Computed values

With r²SCAN+rVV10, we obtain for hydroxylated m-HfO2(001) (7.6 bridging OH nm⁻²) after exchange of 1.9 OH nm⁻² for F (1.05 nm² cell) (remark: from a provisional projection) a ⟨ICOHP⟩ of intact Hf–O back bonds, before modification, surface Hf sites taking up 1 added F of -4.76 eV and a final-state average ICOHP of the unbroken back bonds to O of surface Hf atoms having 1 added F neighbours of -4.83 eV.
With r²SCAN+rVV10, we obtain for a rearranged model of amorphous InGaZnO4 with OH termination in which chlorine replaces 6.9 OH groups per square nanometer (1.16 nm² cell) (remark: a rebuilt layer, which a real surface needn't reach; from a provisional projection; one patch of a glass that a learned potential made) a ⟨ICOHP⟩ of intact Zn–O back bonds, before modification, surface Zn sites taking up 2 added Cl of -1.66 eV and a final-state average ICOHP of the unbroken back bonds to O of surface Zn atoms having 2 added Cl neighbours of -1.60 eV.
With r²SCAN+rVV10, we obtain for initially clean MgO(100) with 2.8 nm⁻² of O replaced, each by 2 Br (1.41 nm² cell) (remark: a rebuilt layer, which a real surface needn't reach; from a provisional projection) a ⟨ICOHP⟩ of intact Mg–O back bonds, before modification, surface Mg sites taking up 1 added Br of -1.37 eV and a final-state average ICOHP of the unbroken back bonds to O of surface Mg atoms having 1 added Br neighbours of -1.38 eV.
Calculations on wurtzite ZnO(0001), hydroxylated at 5.6 bridging OH per nm², with F substituted for 1.8 OH per nm² (1.08 nm² cell) with r²SCAN+rVV10 (remark: from a provisional projection; the polar slab has an unscreened field) yield a ⟨ICOHP⟩ of intact Zn–O back bonds, before modification, surface Zn sites taking up 1 added F of -1.77 eV and a final-state average ICOHP of the unbroken back bonds to O of surface Zn atoms having 1 added F neighbours of -1.82 eV.
With r²SCAN+rVV10, we obtain for initially bare α-Al2O3(0001), after adsorbing 10.2 HCl per nm² (1.37 nm² cell) (remark: a rebuilt layer, which a real surface needn't reach; from a provisional projection) a ⟨ICOHP⟩ of intact Al–O back bonds, before modification, surface Al sites taking up 1 added Cl of -6.94 eV and a final-state average ICOHP of the unbroken back bonds to O of surface Al atoms having 1 added Cl neighbours of -5.93 eV.
With r²SCAN+rVV10, we obtain for initially clean anatase TiO2(101) after substitution of 7.8 O atoms per nm², each by 2 F (1.16 nm² cell) (remark: a rebuilt layer, which a real surface needn't reach; from a provisional projection) a ⟨ICOHP⟩ of intact Ti–O back bonds, before modification, surface Ti sites taking up 2 added F of -4.11 eV and a final-state average ICOHP of the unbroken back bonds to O of surface Ti atoms having 2 added F neighbours of -4.12 eV.
With r²SCAN+rVV10, we obtain for hydroxylated cubic bixbyite In2O3(111) (initial bridging OH density 3.4 nm⁻²) at an adsorbed HCl coverage of 1.1 nm⁻² (1.78 nm² cell) (remark: a rebuilt layer, which a real surface needn't reach; from a provisional projection) a ⟨ICOHP⟩ of intact In–O back bonds, before modification, surface In sites taking up 1 added Cl of -3.52 eV and a final-state average ICOHP of the unbroken back bonds to O of surface In atoms having 1 added Cl neighbours of -3.45 eV.
With r²SCAN+rVV10, we obtain for OH-covered bixbyite-type Y2O3(111) with 3.1 nm⁻² bridge-bonded OH, after one-for-one Cl-for-OH exchange of 0.5 OH nm⁻² (1.94 nm² cell) (remark: from a provisional projection) a ⟨ICOHP⟩ of intact Y–O back bonds, before modification, surface Y sites taking up 1 added Cl of -3.66 eV and a final-state average ICOHP of the unbroken back bonds to O of surface Y atoms having 1 added Cl neighbours of -3.73 eV.
With r²SCAN+rVV10, we obtain for initially bare monoclinic ZrO2(-111), after replacing 5.3 O per nm² by 2 Br each (1.33 nm² cell) (remark: a rebuilt layer, which a real surface needn't reach; from a provisional projection) a mean Zr–O back-bond ICOHP on the unmodified surface (bonds that stay intact, surface Zr later lifted and bonded to 3 added Br) of -3.25 eV and an average ICOHP of the intact Zr–O back bonds after modification for a lifted surface Zr atom bonded to 3 added Br of -4.49 eV.
With r²SCAN+rVV10, we obtain for HBr-adsorbed β-Ga2O3(010) (rearranged, initially clean, 2.9 molecules/nm²) (1.37 nm² cell) (remark: from a provisional projection) a ⟨ICOHP⟩ of intact Ga–O back bonds, before modification, surface Ga sites taking up 1 added Br of -5.59 eV and a final-state average ICOHP of the unbroken back bonds to O of surface Ga atoms having 1 added Br neighbours of -4.35 eV.
Calculations on low (α) cristobalite SiO2(101) with 4.9 nm⁻² single silanols, after F substitution of 1.2 nm⁻² OH (1.63 nm² cell) with r²SCAN+rVV10 (remark: from a provisional projection) yield a ⟨ICOHP⟩ of intact Si–O back bonds, before modification, surface Si sites taking up 1 added F of -8.98 eV and a final-state average ICOHP of the unbroken back bonds to O of surface Si atoms having 1 added F neighbours of -9.13 eV.
With r²SCAN+rVV10, we obtain for HF-adsorbed hydroxylated hexagonal La2O3(0001) (6.7 HF nm⁻², rearranged OH termination) (1.20 nm² cell) (remark: a rebuilt layer, which a real surface needn't reach; from a provisional projection) a ⟨ICOHP⟩ of intact La–O back bonds, before modification, surface La sites taking up 1 added F of -3.40 eV and a final-state average ICOHP of the unbroken back bonds to O of surface La atoms having 1 added F neighbours of -2.84 eV.